DFT results

We ran r²SCAN+rVV10 on dicarbonyl(methylcyclopentadienyl)(nitrosyl)molybdenum adsorbed on OH-terminated amorphous Al2O3 (7.2 OH nm⁻²) (supercell area of 1.11 nm²) (remark: one patch of a glass that a learned potential made; the slab has a lower form) and found that its nearest-neighbor distance from the molecule's O to surface Al is 2.09 Å and its Q_Bader(adsorbate) is 0.00 e.